DFT results

We ran RPA@r²SCAN on PtAg4 (I4/m) and found that its enthalpy of formation is 0.00 eV per atom.

When arsenopyrite-type RhSb2 is calculated with DFT-LDA (remark: doubtful: it includes the strain energy of another functional's geometry), the enthalpy of formation is -0.48 eV per atom.